According to B2GP-PLYP-D3(BJ)//ωB97X-D3(BJ), the gas-phase dissociative electron attachment e⁻ + SnMe2Et → SnMe2 + C2H5⁻ (remark: not checked against measurements) has a reaction threshold energy from thermochemistry at 0 K of 1.76 eV.
At the ωB97M-V//ωB97X-D3(BJ) level, the gas-phase dissociative ionization e⁻ + SF3Br → SF2Br + F⁺ + 2 e⁻ (remark: not checked against measurements) shows a reaction threshold energy from thermochemistry at 0 K of 21.18 eV.
According to r2SCAN-D4//ωB97X-D3(BJ), the gas-phase dissociative ionization e⁻ + IrCp(C2Me2)(CO) → Ir(C2Me2)(CO) + Cp⁺ + 2 e⁻ (C2Me2: 2-butyne) (remark: not checked against measurements) has a reaction threshold energy from thermochemistry at 0 K of 11.74 eV.
At the ωB97M-V//ωB97X-D3(BJ) level, the ionizing collision of an electron with a free SiClBr2I molecule producing SiClBr2 + I⁺ + 2e (remark: not checked against measurements) shows a reaction threshold energy from thermochemistry at 0 K of 13.30 eV.